Computed values

LDA run on Na4ZnCdS4 (I222), (001) surface, 10.9 Å film (remark: doubtful: it includes the strain energy of another functional's geometry) finished: γ_surf = 0.44 J m⁻²
PET-OMat-S (machine-learned potential) run on Sc2AlN3 (Immm), (001) surface, 4.6 Å film finished: γ_surf = 2.81 J m⁻²
MACE-MPA-0 (machine-learned potential) run on Ru2Pt (Immm), (001) surface, 4.1 Å film finished: γ_surf = 2.97 J m⁻²
PW91 run on mohite (Cu₂SnS₃), (010) face, slab thickness = 5.8 Å (remark: doubtful: it includes the strain energy of another functional's geometry) finished: γ_surf = 0.47 J m⁻²
EAM (force field) run on orthorhombic TaW₆(010) surface (No. 69), slab thickness = 4.5 Å finished: γ_surf = 2.46 J m⁻²
EAM (force field) run on Fe3Ni2 (C2/m), (100) surface, 5.8 Å film finished: γ_surf = 1.94 J m⁻²
PBE run on BiSb (R3m), (11-20) surface, 9.0 Å film finished: γ_surf = 0.30 J m⁻²
SCAN run on RuAl2 (I4/mmm), (110) surface, 17.7 Å film (remark: doubtful: it includes the strain energy of another functional's geometry) finished: γ_surf = 2.05 J m⁻²
PBE run on cubic Mn₃Al(110) surface (No. 225), slab thickness = 4.0 Å (remark: not the ground state; doubtful: the cells may be in different spin or electronic states, so their differences needn't come from the stated change) finished: γ_surf = 1.80 J m⁻²
MACE-MPA-0 (machine-learned potential) run on hcp Hf (P63/mmc), (10-10) surface, 11.0 Å film finished: γ_surf = 1.83 J m⁻²
PET-MAD-S 1.6 (machine-learned potential) run on tetragonal HfTi₂N₃(110) surface (No. 139), slab thickness = 8.7 Å finished: γ_surf = 1.37 J m⁻²
PBEsol run on tetragonal CoCu₂(001) surface (No. 139), slab thickness = 16.5 Å finished: γ_surf = 1.88 J m⁻²
MACE-MPA-0+D3(BJ) (machine-learned potential) run on trigonal HfTiSi₂C₄(11-20) surface (No. 156), slab thickness = 4.9 Å finished: γ_surf = 1.83 J m⁻²
PET-OMAD-S+D3(BJ) (machine-learned potential) run on trigonal Cd₂SSe(11-20) surface (No. 156), slab thickness = 8.6 Å finished: γ_surf = 0.55 J m⁻²
r2SCAN+rVV10 run on rutile TiO₂(110) surface, slab thickness = 16.2 Å finished: γ_surf = 1.01 J m⁻²; vs observed: TiO2 (rutile, P42/mnm): mean surface energy 2.2 J/m² (surface enthalpy)
MACE-MPA-0 (machine-learned potential) run on GaInAsSb (P3m1), (11-20) surface, 8.7 Å film finished: γ_surf = 0.40 J m⁻²